First-principles data

In2Al2N3As in Cmm2, #35 was studied in DFT-LDA (remark: doubtful: it includes the strain energy of another functional's geometry), where its heat of formation equals -0.5 eV/atom.
Within GGA-PBEsol, Li4CaP2 in R-3m is found to have a heat of formation of -0.9 eV/atom.
Pb2SiC3 in P3m1, #156 was studied in DFT-LDA, where its heat of formation equals 1.1 eV/atom.
Cs2RbAlF6 in Fm-3m was studied in HSE (remark: doubtful: it includes the strain energy of another functional's geometry), where its heat of formation equals -3.3 eV/atom.
Within GGA-PBEsol, MgCd3S4 (magnesium cadmium sulfide) in I-42m, #121 is found to have a heat of formation of -0.8 eV/atom.
SrCaZn2Cl8 in I-4 was studied in HSE, where its heat of formation equals -1.9 eV/atom.
Within RPA@r²SCAN, Cu3Ge (copper germanide) in I4/mmm, #139 is found to have a heat of formation of 0.0 eV/atom.
Within MACE-MPA-0 (machine-learned potential), Mg4InGaBi2N8 in Pm, #6 is found to have a heat of formation of -0.1 eV/atom.